Computed values

iridium monosilicide (IrSi) (Pnma, no. 62), 0.2 at.% Si-rich by r²SCAN + transition-state theory with r²SCAN vibrations (remark: this method missed its lab check on diffusion in compounds; the perfect crystal would probably distort at 0 K; a lower path may exist; the crystal distorts easily, so it may depend on the cell; may not be converged with the cell's size) → Arrhenius prefactor for net Ir transport diffusivity (not tracer diffusivity) along b 2e-07 cm²/s
amorphous In-Zn oxide (In:Zn = 1:2), 13 non-hydroxyl O atoms (those within 4 Å of the defect) at interstitial H (charge -1; as a hydroxyl; nearest metals Zn at 2.3 Å, Zn at 2.5 Å, In at 2.6 Å, In at 2.6 Å and In at 2.8 Å) by DFT (r2SCAN) (remark: not checked against measurements; a learned potential made the glass; it may ionize in a larger cell; metals trap two of the electrons, and in HSE06 such forms are almost never as stable as charge +1; includes a lasting rearrangement of the glass; without the cell's charged background, about 0.2 eV higher per unit of positive charge) → average O 1s XPS binding-energy shift (initial-state approximation, referenced to the same atoms without the defect) 0.13 eV
Co_W with adjacent adsorbed H in monolayer 2H-WSe<sub>2</sub> without substrate by hybrid DFT (HSE06) (remark: a hybrid suits the metal reservoir poorly; a lower bound, as the guest's own compounds aren't counted; not checked against measurements) → neutral defect formation energy under W-rich conditions, with Co referenced to hcp Co and H to H<sub>2</sub> gas 3.38 eV, neutral defect formation energy under Se-rich conditions, with Co referenced to hcp Co and H to H<sub>2</sub> gas 1.44 eV
amorphous Ta<sub>2</sub>O<sub>5</sub> with 4.7 OH groups/nm², surface O atom (bonded to Ta, and to Al of the adsorbate; 1.2 Å below the adsorbate-free surface's top heavy atom) beside the adsorbed product of the step O-H* + O-AlEt2* → (O)2AlEt* + C2H6 (earlier: AlEt3 monomer binds at O-H and loses Et as C2H6), coverage 0.79 × 10¹⁴ cm⁻² by r²SCAN ΔSCF on r²SCAN+rVV10 geometries (remark: its lab check passed, but had no case like this; one small patch, and a learned potential made the glass; the surface is metastable, as it has a lower form; the product may have lower forms) → BE(O 1s) relative to E<sub>vac</sub> of the surface prior to adsorption (single-line experimental calibration) 534.66 eV, ΔBE(O 1s) vs. the substrate peak -0.58 eV, O 1s BE shift from the substrate line (initial-state part only) -0.95 eV, final-state contribution to the O 1s core-level shift relative to the substrate peak 0.37 eV
an O vacancy with added N near the interface of amorphous Hf0.5Zr0.5O2 on amorphous SiO2, 1.2 Å into the amorphous Hf0.5Zr0.5O2 from interface 1 by hybrid DFT (HSE06) (remark: one site in one model; a metastable level; the defect moves or rebonds away from this site; includes a wider rearrangement of the stack; this method missed its lab check) → thermodynamic charge-state transition energy (+1/0) measured from the valence band top of amorphous Hf<sub>0.5</sub>Zr<sub>0.5</sub>O<sub>2</sub> 1.89 eV
clean (101)-oriented anatase-type TiO<sub>2</sub> surface, surface Ti atom (bonded to 5 O, and to S of the adsorbate; 0.8 Å below the adsorbate-free surface's top heavy atom) beside intact adsorbed MeSH, coverage 0.86 × 10¹⁴ cm⁻² by PBEsol ΔSCF on r²SCAN+rVV10 geometries (remark: its lab check passed, but had no case like this; its calibration, in a metal, may not carry over; less sure for a transition metal in a compound) → BE(Ti 2p3/2) relative to E<sub>vac</sub> of the surface prior to adsorption (single-line experimental calibration) 462.88 eV
Ge(110), with one H on each top Ge atom, etch step (*Ge)(*GeH)2Ge(OH) + H2O(g) + NH3(g) → (*Ge)(*GeH)Ge(OH)2 + *GeH2 + NH3(g) (H2O breaking the Ge-Ge chain bond, with NH3 as the proton's relay), 1.36 nm² cell by transition-state theory on HSE06-D3(BJ)//r²SCAN+rVV10 (remark: r2SCAN+rVV10 missed its lab check on barriers) → log10 of the rate constant in s⁻¹ for passage from the adsorbed state through the TS at 25 °C -22.2, log10 of the rate constant in s⁻¹ for passage from the adsorbed state through the TS at 250 °C -7.7, log10 of the rate constant in s⁻¹ for passage from the adsorbed state through the TS at 600 °C 0.0
quartz-type germanium oxide, aluminum on the germanium site (AlGe), charge 0, spin 1/2, about C1 symmetry, nucleus: Ge with 4 O at 1.71 to 1.75 Å, 3.48 Å from the atom with the most spin by r²SCAN on HSE06 geometries (remark: HSE06, which gave the structure, may spread the hole too far; the isotropic part lacks core polarization) → isotropic hyperfine coupling A<sub>iso</sub> of the ⁷³Ge nucleus 1.72 MHz, ⁷³Ge dipolar hyperfine constant T (A∥ = a<sub>iso</sub> + 2T) -0.06 MHz
single W adatom at a densely packed step edge of Nb(110) by transition-state theory on PBEsol (remark: the same calculation in r2SCAN+rVV10 missed its lab check on barriers; the adatom is metastable, as it's lower once it enters or rearranges the surface; the prefactor is assumed, and may be tenfold off; only a scale, as the barrier is under 3 kT) → exchange-mediated step-descent rate per path, 100 °C 7.1e+10 s⁻¹, exchange-mediated step-descent rate per path, 250 °C 1.7e+11 s⁻¹, exchange-mediated step-descent rate per path, 400 °C 2.7e+11 s⁻¹
heavily Zn-doped InAlP<sub>2</sub> (P-4m2) with 3.12% substitution on the In sublattice (3.4×10²⁰ cm⁻³), ordered alloy, periodic dopants in charge state q = 0, undoped lattice parameters from r2SCAN, w/o SOC by DFT (r2SCAN) (remark: not checked against measurements) → energy of the conduction valley at 0.21 of the way from Γ to Z relative to the band edge in the undoped host 0.134 eV, shift on doping of the conduction valley located 0.21 of the way from Γ to Z relative to the conduction band minimum -0.005 eV, energy of the R conduction valley above the CBM, undoped host 0.267 eV, shift on doping of the R conduction valley relative to the conduction band minimum -0.007 eV
adsorbed atomic Cl on Si-terminated NbSi<sub>2</sub>(10-12) precovered with SiCl at 3.9 × 10¹⁴ cm⁻², in-plane cell area 1.53 nm² by rev-vdW-DF2 → adsorbate net charge from Bader charge analysis -0.68 e, work-function difference between the surface with and without the adsorbate -0.03 eV, highest harmonic wavenumber of the adsorbate 271 cm⁻¹
clean (100) surface of copper, band of the antisymmetric Cu-N stretch of N bonded to two C and two Cu (mixed with the skeletal bend at N bonded to two C and two Cu; one mode per cell) at the reacting site after the step SiMe3(NMe2) → SiMe3* + NMe2*, in-plane cell area of 1.0 nm² by r²SCAN+rVV10 (remark: the product may have lower forms) → avg. bond length (stretching bonds) 1.993 Å, axial component of the bond's Cartesian interatomic force constant 5.2 eV/Å², share of the assigned vibration in the band 45 %
interstitial H near the amorphous SiO<sub>2</sub>/β-Ga<sub>2</sub>O<sub>3</sub>(010) interface, 0.0 Å into the β-Ga2O3 from interface 2, bonded to 1 O at charge +1, bonded to 1 Ga at charge -1, Fermi level at the VBM of β-Ga2O3, against H2 molecules by hybrid DFT (HSE06) (remark: one site in one model; not checked against measurements) → formation energy of the defect with charge q = +1 -5.03 eV, formation energy of the defect with charge q = -1 3.69 eV
iridium (100) surface with adsorbed BH, in-plane cell area 1.19 nm² by RPBE//rev-vdW-DF2 (remark: at best metastable in rev-vdW-DF2) → average formation energy per adsorbate with respect to BH<sub>3</sub> and H<sub>2</sub> gases, 23.5 adsorbates/nm² -1.22 eV
clean β-Si<sub>3</sub>N<sub>4</sub>(0001) slab, surface N atom (bonded to 2 Si, and to C of the adsorbate; 0.2 Å below the adsorbate-free surface's top heavy atom) beside intact adsorbed HCOOH, coverage 0.67 × 10¹⁴ cm⁻² by r²SCAN+rVV10 (remark: the surface is metastable, as it has a lower form; at best metastable, as a reacted form is lower) → minimum N–Si bond length 1.65 Å, maximum N–Si bond length 1.78 Å, bond length between surface N and adsorbate C 1.52 Å
titanium disilicide (TiSi<sub>2</sub>) (Fddd, no. 70), suspended 2.03 nm diameter [100]-oriented nanowire, bulk lattice parameters a < b < c, periodic unit of 111 atoms with composition Ti<sub>37</sub>Si<sub>74</sub>, conduction along the nanowire at 300 K, resolved by projection onto atom-centered spheres by DFT (r2SCAN) → ballistic conductance projected onto the under-coordinated atoms, normalised to the total 58.0 %